Calculated properties

* Ga1 Sb2 Ti5 (I4/mcm): r2SCAN total magnetic moment per atom 0.00 μB per atom
* Ca1 Cd1 Te2 (I-42d): HSE06 with spin-orbit coupling minimum direct gap minus fundamental gap from HSE06 with spin-orbit coupling 0.00 eV, HSE06 band gap reduction due to spin-orbit coupling 0.22 eV